| Compound | System | Theory | Remark | Result |
|---|---|---|---|---|
| amorphous SiO₂ surface carrying 4.1 × 10¹⁴ OH/cm² | band of the Si-O stretch of O bonded to Hf and Si (mixed with the bend of OH bonded to Hf and Si; Si-O stretch of OH bonded to Si; the lower in wavenumber of 2 such; one mode per cell) at the reacting site before the step O-H* + (O)2HfCl2* → (O)3HfCl* + HCl (earlier: HfCl4 binds at O-H and loses Cl as HCl, then the grafted group loses Cl as HCl to another O-H), supercell cross-section 1.5 nm² | DFT-PBEsol | one small patch, and a learned potential made the glass | mean bond distance of the stretching bonds 1.614 Å |
| β-Si₃N₄(0001) covered with NH₂ (6.0 nm⁻²) and NH (6.0 nm⁻²) | band of the C-C stretch of CH bonded to two C and Ru (mixed with the bend of CH bonded to two C and Ru; the higher in wavenumber of 2 such; 2 modes per cell) at the reacting site after the step N-H* + RuCp2 → N-Ru(C5H5)* + CpH, supercell cross-section 1.5 nm² | r²SCAN+rVV10 | the product may have lower forms | mean bond distance of the stretching bonds 1.435 Å; Cartesian spring constant between the bonded atoms along the internuclear axis 27.5 eV/Å²; band composition (share of the assigned motion) 75 % |
| amorphous InGaZnO4 with 6.9 OH per nm² | band of the symmetric C-H stretch of CH2 bonded to C and N (2 modes per cell) at the reacting site before the step O-SiH2(NEt2)* + H2O → O-SiH2(OH)* + HNEt2 (earlier: SiH2(NEt2)2 binds at O-H and loses NEt2 as HNEt2), 1.2 nm² cell | rev-vdW-DF2 | one small patch, and a learned potential made the glass | mean bond distance of the stretching bonds 1.106 Å |
| hydroxylated m-HfO₂(-111) (2.3 terminal OH and 2.3 μ-OH per nm²) | band of the O-H stretch of hydrogen-bonded OH bonded to two Hf (2 modes per cell) at the reacting site before the step O-H* + SiH3(NSi2H6) → O-SiH3* + disilazane, supercell cross-section 1.3 nm² | DFT-PBEsol | - | mean bond distance of the stretching bonds 1.030 Å |
| Ru(0001), with a quarter layer of O in hcp hollows (2×2) | band of the C-H stretch of CH bonded to two C and Pt (4 modes per cell) at the reacting site after the step Pt(MeCp)Me3 → C9H15Pt* + H* (Pt(MeCp)Me3 dissociates at a C-H bond of the ring's methyl), 1.0 nm² cell | r²SCAN+rVV10 | the product may have lower forms | mean bond distance of the stretching bonds 1.081 Å; Cartesian spring constant between the bonded atoms along the internuclear axis 34.0 eV/Å² |
| bare Mo(110) surface | band of the Mo-C stretch of CH bonded to two C and Mo (mixed with the symmetric Mo-C stretch of CH bonded to two C and two Mo; one mode per cell) at the reacting site after the step C5H5* → C5H4* + H* (earlier: Cp is adsorbed alone), supercell cross-section 1.1 nm² | rev-vdW-DF2 | the product may have lower forms | mean bond distance of the stretching bonds 2.339 Å |
| Si0.5Ge0.5(100), with OH on each dimer's Si and H on its Ge, on alternate sides of the row | band of the Si-O stretch of OH bonded to Si (mixed with the bend of OH bonded to Si; motion of the slab's own bonds; 2 modes per cell) at the reacting site after the step O-H* + SiMe3(NMe2) → O-SiMe3* + HNMe2, 1.2 nm² cell | DFT-PBEsol | one random arrangement of the alloy; the product may have lower forms | mean bond distance of the stretching bonds 1.667 Å |
| Si(100)-(2×1), with one H on each dimer atom | band of the antisymmetric C-H stretch of CH3 bonded to C (the higher in wavenumber of 2 such; 4 modes per cell) at the reacting site after the step Si-H* + Ir(acac)3 → Si-Ir(acac)2* + Hacac, 1.2 nm² cell | rev-vdW-DF2 | the product may have lower forms | mean bond distance of the stretching bonds 1.098 Å |